First-principles data

| Compound | Space group | experiment | Method | Bulk modulus B0 [GPa] |
|---|---|---|---|---|
| tetragonal AlIr₃NbSi | I4/mmm | - | MACE-MPA-0 (machine-learned potential) | 279 |
| CdZn2SeTe2 | I-4m2 | - | Stillinger-Weber (force field) | 56 |
| monoclinic Mn₂NbS₆ | C2/m | - | rVV10 | 42 |
| cubic AlPdCoSc | F-43m | - | GGA-PBEsol | 141 |
| tetragonal Hf₅CN₄ | I4/mmm | - | GGA-PBEsol | 277 |
| Ge3Sn2Pb3 | Fmm2 | - | SevenNet-l3i5 (machine-learned potential) | 37 |
| triclinic PbSn₂Ge₂STe₄ | P1 | - | PET-MAD-S 1.6 (machine-learned potential) | 23 |
| monoclinic Sn₄Zn₄Ca₂SrBa | C2/m | - | PET-OMat-S (machine-learned potential) | 37 |
| rhombohedral Sn₂Pb₂SeTe₃ | R3m | - | GGA-PBEsol | 48 |
| tetragonal Cu₂PtMn | I4/mmm | - | PET-OMat-S (machine-learned potential) | 147 |
| Y2Sc2BiTe3 | Cmmm | - | PET-MAD-S 1.6 (machine-learned potential) | 60 |
| tetragonal WHf₂Si₂ | P4/mbm | - | HSE | 193 |
| monoclinic Mo₄Zr₄SiGe₃ | Pm | - | MACE-MPA-0 (machine-learned potential) | 176 |
| orthorhombic Ca₄H₂F₂Br₃Cl | Fmm2 | - | r2SCAN+D3(BJ) | 31 |
| monoclinic Mo₃W₆Nb₂ | C2/m | - | GGA-PBEsol | 284 |
| monoclinic SnGe₂SiO₈ | P2/m | - | GGA-PBEsol | 231 |
| tetragonal In₂AgAsTe₂ | I-4m2 | - | PET-OMAD-S (machine-learned potential) | 44 |
| orthorhombic VTi₃C₃ | Cmcm | - | GGA-PBEsol | 221 |
| Y3PtAl3Si2 | P-62m | - | PET-OMAD-S (machine-learned potential) | 97 |
| BN | P-6m2 | BN (4-coordinate): bulk modulus = 369 GPa | r2SCAN+rVV10 | 149 |
| K2TeI3Br | Fmm2 | - | GGA-PBEsol | 10 |
| monoclinic V₅MnB₈ | C2 | - | SevenNet-0 (machine-learned potential) | 255 |
| triclinic Pt₄NiCo₃ | P1 | - | EAM (force field) | 228 |
| tetragonal PbCsCl₂Br | P4/mbm | - | MACE-MPA-0 (machine-learned potential) | 17 |
| monoclinic Ga₂In₂BAs₅ | Cm | - | GGA-PBEsol | 69 |
| monoclinic TaTi₂SiGe₅ | C2 | - | PET-OMAD-S (machine-learned potential) | 135 |
| hexagonal GaZnZr₄C₂ | P-6m2 | - | GGA-PBEsol | 125 |
| rhombohedral CuRh₄Sc₃ | R-3m | - | GGA-PBEsol | 163 |
| cubic Al₃MnY | Pm-3m | - | r²SCAN | 95 |
| orthorhombic AlZnTi₃ | Cmcm | - | GGA-PBEsol | 118 |
| orthorhombic AlMn₅ | Cmmm | - | MACE-MPA-0 (machine-learned potential) | 146 |
| monoclinic ordered W₀.₂Mo₀.₈S₂ | Cm | - | rVV10 | 58 |